the reaction Ti(CH2)* → Ti* + CH2* on Si-terminated TiSi(210) (axes b < c < a) was studied in harmonic transition-state theory on r²SCAN+rVV10//rev-vdW-DF2 (remark: the same calculation in rev-vdW-DF2 missed its lab check on barriers), where its log10 of the forward rate constant in s⁻¹ (200 °C) equals 8.1, its log10 of the forward rate constant in s⁻¹ (300 °C) equals 9.0, its log10 of the forward rate constant in s⁻¹ (400 °C) equals 9.7 and its log10 of the backward rate constant in s⁻¹ (300 °C, per site at unit coverages) equals 11.3.